DFT results

formula & space group & case & theory & remark & result & measured \\
\hline
Nb5CrMn4 & P4/mmm & - & PET-OMat-S (machine-learned potential) & - & ΔEf -0.1 eV per atom & - \\
monoclinic ZnVF5 & C2/c & O dopant on a F site (site 1 of 3), 10% O doping & HSE & - & calculated largest energy gap near the Fermi level 3.193 eV; calculated E_LUMO − E_HOMO 3.193 eV; total spin magnetic moment of the cell 3 Bohr magnetons; max. atomic spin moment ms 1.611 Bohr magnetons & - \\
tetragonal Ni2AgCuIn8 & P422 & - & r²SCAN & - & ΔEf -0.1 eV per atom & - \\
hexagonal Ta2CrB6 & P6/mmm & C dopant on a B site (site 1 of 2), 1 of 24 replaced & HSE & - & substitution energy E_sub 3.1 eV & - \\
rhombohedral Ga4Al2PAs5 & R3 & neutral vacancy on the Al sublattice (site 2 of 2), 48-atom supercell & TM & doubtful: the moment doesn't fit the electron count, so bands are partly filled on this k-mesh & total spin magnetic moment of the cell 1.251 Bohr magnetons; max. atomic spin moment ms 0.144 Bohr magnetons & - \\
chalcopyrite LiAlTe2(110) surface & - & thickness t = 11.2 Å & HISS & - & E_vac − E_VBM 6.5 eV & - \\
orthorhombic Nb5Ge2Sb & Fmmm & Cd dopant on a Sb site, 1 of 4 replaced & PET-OMat-S (machine-learned potential) & - & substitution energy E_sub 1.2 eV & - \\
Nb2AlC MAX phase & - & Ca dopant on a Nb site, 25% Ca doping & r²SCAN & - & a 3.175 angstrom; c lattice constant 14.64 angstrom; mean distance between the dopant and its 3 nearest neighbours 2.493 angstrom; ΔV_atom/V_atom 9.846 % & - \\
orthorhombic LaCuGe2 & Cmcm & - & GGA-PBEsol & - & electronic density of states near the Fermi level (within about 0.2 eV) 0.273 states/eV per atom & - \\
tetragonal Hg3STe2 & I-4m2 & - & GGA-PBEsol & - & a 4.462 angstrom; c lattice constant 18.96 angstrom & - \\
tetragonal Ti3WCo2 & P4/mmm & - & r²SCAN & - & volume per atom 14 A^3/atom & - \\
tetragonal SrCo2N2(100) surface & I4/mcm & thickness t = 6.0 Å & r²SCAN & - & E_vac − E_VBM 3.0 eV & - \\
rhombohedral Hf2S3(11-20) surface & R-3 & thickness t = 12.1 Å & r²SCAN & - & surface formation energy 0.9 J/m² & - \\
orthorhombic Sc2ZrNi4Si4 & Immm & Ga dopant on a Si site (6-fold site), 1 of 16 replaced & r2SCAN+rVV10 & - & substitution energy E_sub 1.0 eV & - \\
Nb4B2SnGe & P-6m2 & neutral O interstitial, 32-atom cell, from the pure elements & MS0 & doubtful: it includes the strain energy of another functional's geometry & formation energy E_f -1.4 eV & - \\
chalcopyrite ZnSnP2 & I-42d & - & r²SCAN & - & a 5.655 angstrom; c lattice constant 11.31 angstrom & a = 5.65, c = 11.3 Å (chalcopyrite, 298 K) \\